DFT results

Within DFT (r2SCAN), ordered Zr0.25Ti0.75O2 (P2/m, #10) (remark: without LO-TO splitting) is found to have an ω_max(Γ) of 805 1/cm. MgCu2-type Pd2Ba was studied in DFT (r2SCAN), where its calculated electronic band gap equals 0.00 eV. A 2D sheet of InOCl (biaxial in-plane strain ε = +1.2%) was studied in DFT (PBE), where its mean nearest-neighbour (NN) spacing equals 2.316 Å, its distance between the outermost atomic planes equals 5.618 Å, its min. O–1NN distance equals 2.192 Å and its maximum first-shell bond length around oxygen equals 2.261 Å. Within PET-MAD-S 1.6 (machine-learned potential), PdK2C2 (P-3m1, #164) (uniaxial [0001] strain of +2.4%, laterally clamped) is found to have a strain energy per atom of 9.597 meV/atom and an axial stress under uniaxial loading (tensile positive) of 5.268 GPa. Within DFT (r2SCAN), LaCsSb2O7 (P4/mmm, #123) is found to have a mass density of 5.983 g/cc, a mean nearest-neighbour (NN) spacing of 2.131 Å, a unit-cell edge length a of 3.934 Å, a length of lattice vector c of 11.25 Å and a Sb-site bond length averaged over the 5 nearest neighbours of 1.988 Å. A 2D sheet of ordered MoSe1.5S0.5 was studied in revPBE (remark: doubtful: it includes the strain energy of another functional's geometry), where its E_form equals -0.69 eV atom⁻¹. Within PET-OMAD-S (machine-learned potential), Au3KNI (P3m1, #156) is found to have a bulk modulus of 23 GPa. Within DFT-LDA, V2AlC MAX phase (P63/mmc) (at 3 GPa) is found to have a mean atomic volume of 11.3 Å3/atom. ZrFe2BaO6 (R3, #146) was studied in DFT (PBEsol) (remark: doubtful), where its average electron effective mass equals 5.71 mₑ. Tl2ZnHfS4 (C2/m) was studied in hybrid DFT (HSE06), where its calculated lowest direct bandgap equals 2.139 eV. Within DFT (PBEsol), Bi2In2Pd3Co3 (Pmm2, #25) is found to have a mean atomic volume of 17.7 Å3/atom. Zn5CdS5Se (P3m1, #156) (under biaxial strain of +2% in the (11-20) plane, other dimensions fixed) was studied in Stillinger-Weber (force field), where its strain energy per atom equals 8.996 meV/atom and its mean in-plane stress σ_∥ (positive = tensile) equals 3.233 GPa.